According to HSE06 ΔSCF on HSE06+D3(BJ) geometries, a W atom (bonded to 1 H at 1.69 Å and 5 Se at 2.51 to 2.54 Å; bonded to the added H; 3.1 Å into the monolayer WSe2 from the other interface) at a Se vacancy with added 2 H (charge 0; 2.0 Å into the monolayer WSe2 from the interface) in a stack of 1L WSe₂ covered by amorphous HfO₂ (remark: atoms' shifts narrowly missed their lab check; one small model of the interface) has a W 4f BE shift with respect to the mean line of pristine 1L WSe₂ of -0.31 eV. At the HSE06 ΔSCF on r2SCAN geometries level, Ta on W's site next to a vacancy of S in 2H-WS2 (P63/mmc) (2H polytype, at the measured lattice, charge -1, atom: W with 5 S at 2.38 to 2.40 Å and 1 Ta at 3.04 Å, 2.4 Å from the defect) (remark: such values missed their lab check, which had only other elements) shows a W 4f core-level shift relative to the perfect crystal of -0.70 eV.